First-principles data

LAK on r2SCAN geometries run on amorphous InGaZnO4 of low density (5.53 g/cm³), Zn atom (bonded to 4 O at 1.86 to 2.23 Å), defect-free, quenched sample 5 (remark: such values missed their lab check; a learned potential made the glass) finished: C_Q(⁶⁷Zn) = 31.1 MHz